Simulation summary

At the DFT-r2SCAN level, K₂Na₂Nd₄Nb₂O₁₃ [C2/c] shows an elastic tensor component C46 of 2.6 GPa.
According to r²SCAN shifted to the HSE06 gap, Ag₂Mo₃Te₃O₁₆ [C2] has a long-wavelength index of refraction of 2.21, an optical permittivity ε_opt of 4.88, an index of refraction at 589 nm of 2.30, a long-wavelength Δn of 0.091, a birefringence at 589 nm of 0.108 and an Abbe number of 17.
At the r²SCAN+rVV10 level, C₁₀H₁₈FNO₃ [P2₁] shows a hole effective mass perpendicular to the bc plane of 7.7 m_e and an effective hole mass parallel to b of 8.7 m_e.
At the r²SCAN+U level, SrNpVO6 [P312] shows a neptunium 6d occupation number per atom of 1.6, an occupied Np 6d band center relative to the valence band maximum of -4.80 eV, a neptunium 5f occupation number per atom of 3.6, an occupied Np 5f band center relative to the valence band maximum of -2.59 eV, a vanadium 3d occupation number per atom of 2.9 and an occupied V 3d band center relative to the valence band maximum of -3.71 eV.
At the r²SCAN+U level, K2Co2PdO6 [C2/m] shows an electron effective mass m* of 3.10 m_e.
According to DFT-r2SCAN, ZrTa₃Co₂ [Fmm2] has a bulk elastic modulus of 205 GPa.
According to DFT-r2SCAN, TaNb₅ [Cmmm] (remark: metallic, and in good metals electrons carry most of the heat) has a Wiedemann–Franz electronic thermal conductivity at room temperature of 32 W/m-K, a bulk modulus divided by modulus of rigidity of 5.57, a longitudinal elastic wave velocity (v_l) of 4.74 km s⁻¹, a shear wave velocity of 1.80 km s⁻¹, a Debye velocity of 2.05 km s⁻¹, a Debye temp. of 232 K and a κ_min of 0.68 W/m-K.
According to DFT-r2SCAN, Hf₄Zn₃In [Pmmm] has a mean Bader charge on hafnium atoms of 0.93 e, a mean Bader charge on zinc atoms of -0.90 e and a mean Bader charge on indium atoms of -1.04 e.
At the r²SCAN+U level, Cs₂KWF₆ [R3̄m] shows a magnetization of 0.17 T.
According to DFT-HSE06, Cu₂HfSeS₂ [C2/m] has a calculated direct gap E_g^dir of 1.30 eV, a calculated E_g^SOC of 1.14 eV and a calculated E_g^dir (with SOC) of 1.30 eV.
At the DFT-HSE06 level, KBe₄SbO₇ [P6₃mc] shows a calculated E_gap of 5.53 eV.
According to DFT-r2SCAN, PdCrO4 [Cmmm] has a m_h* along c of 0.82 m_e, an effective hole mass parallel to b of 1.2 m_e and a hole effective mass along a of 2.2 m_e.
At the DFT-r2SCAN level, CoNiB [Fmmm] shows a calculated E_gap of 0.00 eV.
According to r²SCAN+rVV10, CsSbCl₄F₂ [P4₂/m] has an electron effective mass m* of 0.75 m_e.
At the DFT-r2SCAN level, Fr₃NpF₇ [Cm] shows a calculated E_gap of 1.97 eV.
According to DFT-r2SCAN, Ti₂NiPdSn₂ [Pm] has an electron effective mass m* of 0.96 m_e.